First-principles data

## InGaZnO4 (P2/m), Pt on Ga's site, Ga and Zn ordered in rows, charge +2, spin 1/2, about C1 symmetry, nucleus: O with 1 Pt at 1.91 Å, 1 Ga at 1.93 Å and 1 Zn at 2.13 Å, 1.91 Å from the atom with the most spin
HSE06 results
¹⁷O principal hyperfine coupling constant (smallest in magnitude): -11.3 MHz
principal component of A(¹⁷O) with the second-largest magnitude: -14.4 MHz
largest-magnitude principal value of the ¹⁷O hyperfine tensor: -85.7 MHz
core spin-polarisation contribution to A_iso(¹⁷O): 18.5 MHz

## alpha-alumina, substitutional N impurity at the O site next to interstitial H (N(O)–H(i)), charge -1, spin 1/2, about C1 symmetry, nucleus: O with 4 Al at 1.87 to 1.99 Å and 1 H at 2.04 Å, 2.04 Å from the atom with the most spin
HSE06 results
remark: this charge is never the stable one
¹⁷O principal hyperfine coupling constant (smallest in magnitude): -30.3 MHz
principal component of A(¹⁷O) with the second-largest magnitude: -30.4 MHz
largest-magnitude principal value of the ¹⁷O hyperfine tensor: -58.4 MHz
core spin-polarisation contribution to A_iso(¹⁷O): 6.90 MHz

## alpha-quartz SiO2 (P3221), vacancy of O next to a vacancy of O, charge -1, spin 1/2, about C2 symmetry, nucleus: O with 2 Si at 1.62 Å, 6.03 Å from the atom with the most spin, mean of 2 alike
HSE06 results
¹⁷O principal hyperfine coupling constant (smallest in magnitude): -3.84 MHz
principal component of A(¹⁷O) with the second-largest magnitude: -3.88 MHz
largest-magnitude principal value of the ¹⁷O hyperfine tensor: -4.31 MHz
core spin-polarisation contribution to A_iso(¹⁷O): -0.01 MHz

## monoclinic ZrO2 (P21/c), Ti on Zr's site, charge +2, spin 1, about C1 symmetry, nucleus: O with 1 Ti at 1.89 Å and 2 Zr at 2.21 to 2.41 Å, 2.54 Å from the atom with the most spin
HSE06 results
remark: a lower, rearranged state exists
¹⁷O principal hyperfine coupling constant (smallest in magnitude): -1.51 MHz
principal component of A(¹⁷O) with the second-largest magnitude: -24.6 MHz
largest-magnitude principal value of the ¹⁷O hyperfine tensor: -50.2 MHz
core spin-polarisation contribution to A_iso(¹⁷O): 20.6 MHz